{"formula": "gaseous PtS2⁻", "case": "doublet, anion of: platinum disulfide", "xc": "ωB97X-D3(BJ)", "shortest Pt-S distance (center to ligand) [Å]": 2.115, "longest Pt-S distance (center to ligand) [Å]": 2.137, "S-Pt-S angle [degrees]": 180}